Calculated properties

Task: estimate the transition-state theory on r²SCAN+rVV10 result for the reaction Ru(dmpd)2 → C14H21Ru* + H* (by C-H scission; Ru(dmpd)2 = bis(2,4-dimethylpentadienyl)ruthenium) on Cu (111), bare (in-plane cell area 1.48 nm², pressure of the gas 10 Pa) (remark: this method missed its lab check on sticking probabilities; assumes that the H is carried off).
Answer: log10 of the net rate per site in s⁻¹, ignoring competing reactions (150 °C) 0.2, log10 of the net rate per site in s⁻¹, ignoring competing reactions (250 °C) 0.3, log10 of the net rate per site in s⁻¹, ignoring competing reactions (350 °C) 0.2 and log10 of the net rate per site in s⁻¹, ignoring competing reactions (450 °C) 0.1

Task: estimate the transition-state theory on rev-vdW-DF2//r²SCAN+rVV10 result for the reaction F* + HfCp(NMe2)3 → NMe2* + Hf(C5H5)F(NMe2)2 (HfCp(NMe2)3 = (cyclopentadienyl)tris(dimethylamido)hafnium) on amorphous HfO₂ surface with 6.7 F atoms per nm² (in-plane cell area 1.19 nm², pressure of the gas 10 Pa) (remark: this method missed its lab check on sticking probabilities; one patch of a glass that a learned potential made; the saddle may be that of another motion; the slab has a lower form).
Answer: log10 of the net rate per site in s⁻¹, ignoring competing reactions (150 °C) 4.1, log10 of the net rate per site in s⁻¹, ignoring competing reactions (250 °C) 3.7, log10 of the net rate per site in s⁻¹, ignoring competing reactions (350 °C) 2.6 and log10 of the net rate per site in s⁻¹, ignoring competing reactions (450 °C) 1.7

Task: estimate the transition-state theory on rev-vdW-DF2//r²SCAN+rVV10 result for the reaction [C6H6N]* + Ru(acac)2(CO)2 → [C6H6N]Ru(acac)2(CO)* + CO (Ru(acac)2(CO)2 = bis(acetylacetonato)dicarbonylruthenium) at a full inhibitor layer of aniline (bound by aniline → C6H6N* + ½ H2; 4.5 per nm²), less one molecule per cell, on clean TiN (100) facet (in-plane cell area 1.78 nm², pressure of the gas 10 Pa) (remark: not checked against measurements; with estimated vibrations).
Answer: Arrhenius activation energy of the reaction from the adsorbed state (250 °C) 2.75 eV, log10 of the rate constant of the reaction from the adsorbed state in s⁻¹ (250 °C) -16.8, log10 of the reverse rate constant in s⁻¹ (250 °C) 6.9 and log10 of the reaction probability per collision (250 °C) -30.4

Task: estimate the transition-state theory on optB88-vdW//r²SCAN+rVV10 result for the reaction [C4H9S]* + Mo(MeCp)(CO)2(NO) → MeCp* + [C4H9S]Mo(CO)2(NO) (Mo(MeCp)(CO)2(NO) = dicarbonyl(methylcyclopentadienyl)(nitrosyl)molybdenum) at a full inhibitor layer of butanethiol (bound by BuSH → C4H9S* + ½ H2; 6.1 per nm²), less one molecule per cell, on W (110), bare (in-plane cell area 1.48 nm², pressure of the gas 10 Pa) (remark: not checked against measurements; from a constrained structure, not a true saddle; the final products' energy is unknown; the reference layer relaxed to a lower form; with estimated vibrations).
Answer: log10 of the net rate per site in s⁻¹, ignoring competing reactions (150 °C) -35.5, log10 of the net rate per site in s⁻¹, ignoring competing reactions (250 °C) -29.7 and log10 of the net rate per site in s⁻¹, ignoring competing reactions (350 °C) -25.7

Q: What does ωB97M-V//r²SCAN+rVV10 give for the reaction [C4H9S]* + Ru(tmm)(CO)3 → [C4H9S]Ru(tmm)(CO)2* + CO (Ru(tmm)(CO)3 = tricarbonyl(trimethylenemethane)ruthenium) at a full inhibitor layer of butanethiol (bound by BuSH → C4H9S* + H*; 0.7 per nm²) on dehydrated amorphous SiO₂ with 1.4 free OH groups per nm² and strained, exposed Si atoms (1.45 nm² periodic slab model) (remark: not checked against measurements; an unconfirmed saddle; one patch of a glass that a learned potential made; the slab has a lower form)?
A: The transition-state energy (relative to the separated reactants) is 1.00 eV.

Q: What does rev-vdW-DF2//r²SCAN+rVV10 give for the reaction Ta(NtBu)(NMe2)3 → C10H26N4Ta* + H* (by C-H scission; Ta(NtBu)(NMe2)3 = (tert-butylimido)tris(dimethylamido)tantalum) at a full inhibitor layer of butanethiol (bound by BuSH → C4H9S* + ½ H2; 5.7 per nm²) on bare Ru(0001) (1.57 nm² cell) (remark: not checked against measurements; a surface atom is drawn up, over an unknown barrier; from a constrained structure, not a true saddle)?
A: The transition-state energy (relative to the separated reactants) is 5.05 eV, the activation barrier (from the adsorbed state) is 5.70 eV and the shift of the transition-state energy by the inhibitor (inhibited less uninhibited surface, each at its best site) is 7.83 eV.

Q: What does HSE06-D3(BJ)//r²SCAN+rVV10 give for the reaction O-H* + MoO2(acac)2 → O-MoO2(acac)* + Hacac (MoO2(acac)2 = bis(acetylacetonato)dioxomolybdenum) at a full inhibitor layer of acetylacetone (enol) (bound by Hacac + OH* → C5H7O2* + H2O; 3.6 per nm²) on amorphous Al2O3 with 7.2 OH per nm² (1.11 nm² cell) (remark: not checked against measurements; one patch of a glass that a learned potential made; the slab has a lower form)?
A: The transition-state energy (relative to the separated reactants) is 1.84 eV, the reaction energy (from the separated reactants to the adsorbed products) is -0.14 eV and the reaction energy (from the separated reactants to the separated products) is 0.16 eV.

Task: estimate the transition-state theory on r²SCAN+rVV10 result for the reaction C2H3O2* + H2 → AcOH + H* at a full inhibitor layer of acetic acid (bound by AcOH → C2H3O2* + ½ H2; 5.2 per nm²) on bare TaN(100) (cubic, distorted) (in-plane cell area 1.54 nm², pressure of the gas 10 Pa) (remark: this method missed its lab check on layers' densities and losses; a structure isn't fully relaxed; the ideal slab's distortion is peculiar to this cell; the top comes before the co-reactant splits).
Answer: log10 of the net rate per site in s⁻¹, ignoring competing reactions (150 °C) -26.0, log10 of the net rate per site in s⁻¹, ignoring competing reactions (250 °C) -19.5, log10 of the net rate per site in s⁻¹, ignoring competing reactions (350 °C) -15.1 and log10 of the net rate per site in s⁻¹, ignoring competing reactions (450 °C) -12.0

Q: What does transition-state theory on optB88-vdW//r²SCAN+rVV10 give for the reaction Ru(tmm)(CO)3 → Ru(tmm)(CO)2* + CO* (Ru(tmm)(CO)3 = tricarbonyl(trimethylenemethane)ruthenium) at a full inhibitor layer of trimethoxy(propyl)silane (bound by Si(nPr)(OMe)3 → SiC6H15O3* + ½ H2; 1.4 per nm²) on Co (0001), bare (in-plane cell area 1.47 nm², pressure of the gas 10 Pa) (remark: not checked against measurements; from a constrained structure, not a true saddle; the inhibitors move aside, over an unknown barrier; the product can fall back, so it assumes a further step that takes 1 s; with estimated vibrations)?
A: The log10 of the net rate per site in s⁻¹, ignoring competing reactions (350 °C) is 3.5.

Task: estimate the transition-state theory on r²SCAN+rVV10 result for the reaction N-H* + Hf(NEtMe)4 → N-Hf(NEtMe)3* + HNEtMe (Hf(NEtMe)4 = tetrakis(ethylmethylamido)hafnium) on Si(100)-(2×1), with one NH2 and one H on each dimer, and every NH2 on the same side of the row (1.18 nm² cell, gas at 10 Pa) (remark: this method missed its lab check on sticking probabilities; crowded by its periodic images).
Answer: Arrhenius activation energy of the reaction from the adsorbed state (250 °C) 0.23 eV, log10 of the prefactor of the reaction from the adsorbed state in s⁻¹ (250 °C) 12.2, log10 of the rate constant of the reaction from the adsorbed state in s⁻¹ (250 °C) 10.0, log10 of the reverse rate constant in s⁻¹ (250 °C) 8.6 and log10 of the reaction probability per collision (250 °C) -2.8

Task: estimate the transition-state theory on HSE06-D3(BJ)//r²SCAN+rVV10 result for the reaction Ru(chd)(CO)2* + H2 → RuH(CO)2(chd·H)* (and then RuC8H10O2 leaves to the gas) on β-Si3N4(0001) with 6.0 OH and 6.0 NH per nm², carrying the product of Ru(chd)(CO)3 → Ru(chd)(CO)2* + CO (in-plane cell area 1.50 nm², pressure of the gas 10 Pa) (remark: not checked against measurements; a higher saddle may lie on the way; a lower path may exist; an unconfirmed saddle; an upper limit; the adsorbed and transition states count from slightly different forms of the surface; the reference surface relaxed to a lower form; the saddle may be that of another motion; the slab has a lower form; with estimated vibrations).
Answer: log10 of the net rate per site in s⁻¹, ignoring competing reactions (150 °C) -8.0, log10 of the net rate per site in s⁻¹, ignoring competing reactions (250 °C) -5.9, log10 of the net rate per site in s⁻¹, ignoring competing reactions (350 °C) -4.5 and log10 of the net rate per site in s⁻¹, ignoring competing reactions (450 °C) -3.4

Task: estimate the transition-state theory on rev-vdW-DF2//r²SCAN+rVV10 result for the reaction C7H15F3NSi* → CH2* + C6H13F3NSi* at a full inhibitor layer of (dimethylamino)dimethyl(3,3,3-trifluoropropyl)silane (bound by SiMe2(C2H4CF3)(NMe2) → SiC7H15NF3* + ½ H2; 2.0 per nm²) on Mo (110), bare (1.54 nm² periodic slab model) (remark: r2SCAN+rVV10 missed its lab check on layers' densities and losses; faster ways of decomposing weren't searched; the product can fall back, so it assumes a further step that takes 1 s; the products may lie far above their lowest places; the reference surface relaxed to a lower form; with estimated vibrations).
Answer: log10 of the net rate per site in s⁻¹, ignoring competing reactions (150 °C) 3.2, log10 of the net rate per site in s⁻¹, ignoring competing reactions (250 °C) 2.5, log10 of the net rate per site in s⁻¹, ignoring competing reactions (350 °C) 2.0 and log10 of the net rate per site in s⁻¹, ignoring competing reactions (450 °C) 1.7

Task: estimate the transition-state theory on rev-vdW-DF2//r²SCAN+rVV10 result for the reaction [C6H5N]H* + Ru(EtCp)2 → [C6H5N]Ru(EtCp)* + EtCpH (Ru(EtCp)2 = bis(ethylcyclopentadienyl)ruthenium) at a full inhibitor layer of aniline (bound by aniline + OH* → C6H6N* + H2O; 2.7 per nm²), less one molecule per cell, on amorphous MoO₃, OH coverage 4.1 nm⁻² (native MoOx model) (in-plane cell area 1.46 nm², pressure of the gas 10 Pa) (remark: not checked against measurements; one patch of a glass that a learned potential made; other bonds change too; with estimated vibrations).
Answer: log10 of the net rate per site in s⁻¹, ignoring competing reactions (150 °C) -18.2, log10 of the net rate per site in s⁻¹, ignoring competing reactions (250 °C) -15.0 and log10 of the net rate per site in s⁻¹, ignoring competing reactions (350 °C) -12.8

Task: estimate the transition-state theory on HSE06-D3(BJ)//r²SCAN+rVV10 result for the reaction O-[C3H9Si]* + Hf(NMe2)4 → O-Hf(NMe2)3* + [C3H9Si]NMe2 (Hf(NMe2)4 = tetrakis(dimethylamido)hafnium) at a full inhibitor layer of (dimethylamino)trimethylsilane (bound by SiMe3(NMe2) + H* → SiC3H9* + C2H7N; 3.3 per nm²), less one molecule per cell, on Si₀.₅Ge₀.₅(100) with Si–Ge dimers each carrying OH on the Si and H on the Ge, the OH alternating sides along the row (in-plane cell area 1.22 nm², pressure of the gas 10 Pa) (remark: not checked against measurements; from a constrained structure, not a true saddle; one random arrangement of the alloy; with estimated vibrations).
Answer: log10 of the net rate per site in s⁻¹, ignoring competing reactions (150 °C) -27.1, log10 of the net rate per site in s⁻¹, ignoring competing reactions (250 °C) -23.2 and log10 of the net rate per site in s⁻¹, ignoring competing reactions (350 °C) -20.5

Task: estimate the r²SCAN+rVV10 result for the reaction O-H* + Mo(cht)(CO)3 → O-Mo(CO)3(cht·H)* (Mo(cht)(CO)3 = tricarbonyl(cycloheptatriene)molybdenum) on amorphous WO₃, OH coverage 4.1 nm⁻² (native WOx model) (1.46 nm² periodic slab model) (remark: this method missed its lab check on barriers; a lower path may exist; one patch of a glass that a learned potential made).
Answer: activation barrier (from the adsorbed state) 0.99 eV and transition-state energy (relative to the separated reactants) 0.04 eV

Q: What does transition-state theory on HSE06-D3(BJ)//r²SCAN+rVV10 give for the reaction Ru(acac)2(CO)2 → Ru(acac)(CO)2* + acac* (Ru(acac)2(CO)2 = bis(acetylacetonato)dicarbonylruthenium) on a-TiO₂ with a surface OH coverage of 4.1 per nm² (in-plane cell area 1.46 nm², pressure of the gas 10 Pa) (remark: r2SCAN+rVV10 missed its lab check on sticking probabilities; a lower, reacted state exists; one patch of a glass that a learned potential made; the product can fall back, so it assumes a further step that takes 1 s; the saddle may be that of another motion)?
A: The log10 of the net rate per site in s⁻¹, ignoring competing reactions (150 °C) is -5.0, the log10 of the net rate per site in s⁻¹, ignoring competing reactions (250 °C) is -7.1, the log10 of the net rate per site in s⁻¹, ignoring competing reactions (350 °C) is -8.8 and the log10 of the net rate per site in s⁻¹, ignoring competing reactions (450 °C) is -10.0.

Task: estimate the rev-vdW-DF2//r²SCAN+rVV10 result for the reaction O-H* + Ru(tmm)(CO)3 → O-Ru(CO)3(tmm·H)* (Ru(tmm)(CO)3 = tricarbonyl(trimethylenemethane)ruthenium) at a full inhibitor layer of aniline (bound by aniline + OH* → C6H6N* + H2O; 4.3 per nm²), less one molecule per cell, on amorphous InGaZnO4 with 6.9 OH per nm² (1.16 nm² cell) (remark: not checked against measurements; one patch of a glass that a learned potential made; other bonds change too; the slab has a lower form).
Answer: reaction energy (from the separated reactants to the adsorbed products) 0.50 eV

Q: What does transition-state theory on rev-vdW-DF2//r²SCAN+rVV10 give for the reaction C3H9Si* → CH3* + C2H6Si* at a full inhibitor layer of (dimethylamino)trimethylsilane (bound by SiMe3(NMe2) → SiC3H9* + C2H6N*; 1.3 per nm²) on clean C54-TiSi₂(001) (1.57 nm² periodic slab model) (remark: r2SCAN+rVV10 missed its lab check on layers' densities and losses; faster ways of decomposing weren't searched; the product can fall back, so it assumes a further step that takes 1 s; the products may lie far above their lowest places; the slab has a lower form; with estimated vibrations)?
A: The log10 of the net rate per site in s⁻¹, ignoring competing reactions (150 °C) is -5.5, the log10 of the net rate per site in s⁻¹, ignoring competing reactions (250 °C) is -4.4, the log10 of the net rate per site in s⁻¹, ignoring competing reactions (350 °C) is -3.7 and the log10 of the net rate per site in s⁻¹, ignoring competing reactions (450 °C) is -3.2.